First-principles data

When GaVI3 (R3c) is calculated with HSE06, the theoretical band gap Eg is 2.57 eV.
When cesium zirconium bismuth nitride (CsZr₉Bi₆N₆) (P31m) is calculated with r2SCAN, the theoretical band gap Eg is 0.00 eV.
When Tl4HfS4 (P-1) is calculated with HSE06, the theoretical band gap Eg is 2.07 eV.
We ran DD-RSH-CAM with spin-orbit coupling on Sc4Se3SCl4 (Cmm2) and found that its theoretical band gap Eg is 3.09 eV.